DFT results

[r2SCAN] V2ZnSn2 (No. 27): largest atomic moment = 2.08 μB, magnetisation = 0.00 T, size of the spin polarisation at Fermi level = 0.00 %
[r2SCAN+rVV10] AlVSeS3 (No. 11): formation energy = -1.00 eV/atom
[r2SCAN] Mo2CoSn (No. 143): density = 8.07 g/cm³, energy above competing phases = 84 meV/atom, cohesive energy = 4.73 eV/atom, states at Fermi level = 0.52 per eV per atom
[r2SCAN+U] SrMn3O4 (No. 215), (110) facet: ionization energy = 3.63 eV
[r2SCAN] Zn2AuInO4 (No. 166): calculated band gap = 0.35 eV
[r2SCAN] Cr6TeO12 (R-3): formation energy = -1.96 eV/atom
[r2SCAN+rVV10] MgTaSbO6 (No. 65): volume = 11.2 Å³/atom
[r2SCAN+rVV10] LiIn4As3 (No. 166): bulk modulus = 40 GPa
[r2SCAN] Ag2HfO3 (No. 19): density = 8.13 g/cm³, energy above competing phases = 36 meV/atom, cohesive energy = 5.38 eV/atom
[r2SCAN] Gd3Al5O12 (Ia-3d): volume = 11.1 Å³/atom
[r2SCAN] Li4Ba2Fe2Al2As5P (No. 25): largest atomic moment = 2.86 μB, magnetisation = 0.00 T, lead of parallel spins over the best other order = -368.1 meV per magnetic atom
[r2SCAN+rVV10] GaSiAsO5 (No. 14): calculated least direct gap = 3.99 eV
[r2SCAN] ZrSi3 (No. 123): density = 4.53 g/cm³, energy above competing phases = 331 meV/atom, cohesive energy = 5.09 eV/atom, states at Fermi level = 0.42 per eV per atom
[r2SCAN] Zn3GaN3 (No. 160): shear modulus = 75 GPa, Young's modulus = 194 GPa
[HSE06] SrLa2MnAl2O9 (No. 139): largest atomic moment = 2.53 μB, magnetisation = 0.00 T, lead of parallel spins over the best other order = -25 meV per magnetic atom
[r2SCAN] Ba3SrSc2Os2O12 (No. 224): largest atomic moment = 1.30 μB, magnetisation = 0.00 T, lead of parallel spins over the best other order = -92 meV per magnetic atom
[r2SCAN+U] CrMoF6 (R-3): volume = 12.9 Å³/atom
[PET-MAD, harmonic, on a structure that the potential relaxed and DFT didn't] TiCu3Si3 (No. 63): lowest optical phonon at Γ (negative if imaginary) by a learned potential = 6 cm⁻¹, highest phonon at Γ without the LO shift by a learned potential = 360 cm⁻¹, lowest phonon among the waves that double the cell (negative if imaginary) by a learned potential = -40 cm⁻¹, most imaginary phonon (negative, or 0 if there is none) by a learned potential = -40 cm⁻¹, top of the phonon spectrum by a learned potential = 375 cm⁻¹
[r2SCAN] PtAlSi (No. 216), (110) facet: work function = 4.80 eV
[r2SCAN+rVV10] divanadium pentoxide (No. 3), no spin: density = 3.74 g/cm³, cohesive energy = 5.87 eV/atom; vs experiment: V2O5 (Pmmn): cohesive energy = 5.56 eV per atom; V2O5 (rhombic, Pmmn): density = 3.357 g/cm³ (291 K)
[HSE06] AgHgCl4 (No. 14): calculated band gap = 0.00 eV
[PBEsol+DMFT at 600 K, paramagnetic] RuOs2O6 (No. 136), double counting: following, bands: pbesol, kelvin: 600: paramagnet's gap by DMFT = 0.0 eV, mass enhancement by DMFT = 1.10, electronic heat capacity coefficient γ by DMFT, per formula unit = 15.9 mJ/(mol K²), paramagnet's largest lasting local moment along one axis by DMFT = 0.20 μB, largest instantaneous local moment along one axis by DMFT = 1.37 μB
[r2SCAN+U] CoRh3O6 (No. 7): net magnetic moment = 0.20 μB/atom
[r2SCAN+rVV10] Cu3AlAs2 (No. 38): net magnetic moment = 0.00 μB/atom
[HSE06] TlPb2BiO4 (No. 31): calculated band gap = 2.84 eV
[r2SCAN] Ga2MoO6 (No. 36): formation energy = -2.00 eV/atom
[the learned potential PET-OMATPES, at its own relaxed structure and not DFT's] MnAl2 (No. 12): volume in a learned potential, at its own relaxed structure = 14.14 Å³ per atom, formation energy in a learned potential, at its own relaxed structures = -0.290 eV per atom, energy above rivals in a learned potential, at its own relaxed structures = 1 meV per atom
[r2SCAN+rVV10] KIrSi (No. 129): shear modulus = 25 GPa, Young's modulus = 60 GPa
[r2SCAN] RbBeSb (No. 62): net magnetic moment = 0.00 μB/atom
[r2SCAN+rVV10] LaCuSb2O5 (No. 7): density = 6.36 g/cm³, cohesive energy = 5.01 eV/atom
[r2SCAN+rVV10] PtHf2S5 (Pm): density = 6.91 g/cm³, energy above competing phases = 49 meV/atom, cohesive energy = 5.79 eV/atom, states at Fermi level = 0.10 per eV per atom
[the learned potential PET-OMATPES, at its own relaxed structure and not DFT's] Ta2Fe11Al13 (No. 1): volume in a learned potential, at its own relaxed structure = 13.41 Å³ per atom, formation energy in a learned potential, at its own relaxed structures = -0.152 eV per atom, energy above rivals in a learned potential, at its own relaxed structures = 127 meV per atom